Calculated properties

La3PSeS (C2) was studied in BEEF-vdW (remark: doubtful: it includes the strain energy of another functional's geometry), where its energy of mixing from La3PSe2 and La3PS2 in the Immm structure equals 5.184 meV/atom.